Simulation summary

* C1 Fe2 Si1 Th1(112) slab (Cmcm, #63): r2SCAN γ$_{surf}$ 1.65 J m⁻²